Simulation summary

r²SCAN run on SrVTeO6 (P312) finished: mean atomic volume = 13.7 Å^3/atom
r²SCAN run on HoNiSb (F-43m), at 300 K finished: force from third-order IFCs as % of that from second-order IFCs at classical thermal displacements = 14, % of heat-carrying phonon scattering from 4ph processes = 7, percentage contribution of tunneling to thermal conductivity = 1